Computed values

Compound & Space group & Case & Method & Remark & Result \\
\hline
monoclinic HfO₂ & P2₁/c, no. 14 & nearest-neighbor Nb_Hf–S_O pair, charge -1, spin 1, on the O site with 3 Hf at a mean 2.08 Å, about C1 symmetry, nucleus: Nb with 6 O at 2.16 to 2.25 Å and 1 S at 2.34 Å, part of the defect and with the most spin & HSE & transition-metal guests' couplings missed their lab check; much of the isotropic part may be the PAW potential's error; the PAW potential put a test molecule's isotropic part far off; the orbital term is left out, and may be large & isotropic HFCC of niobium-93 -228 MHz \\
dried amorphous SiO2, with strained, exposed Si and 1.4 free OH per nm² & - & surface O atom (bonded to 2 Si, and to Zr of the adsorbate; 0.7 Å below the adsorbate-free surface's top heavy atom) beside intact adsorbed Zr(NMe2)4, coverage 0.69 per nm² & HSE06 ΔSCF on r2SCAN+rVV10 geometries & its lab check passed, but had no case like this; one small patch, and a learned potential made the glass; the surface is metastable, as it has a lower form & O 1s binding energy (referenced to the vacuum level of the adsorbate-free surface, calibrated to one measured line) 536.99 eV; ΔBE(O 1s) vs. the substrate peak -1.17 eV \\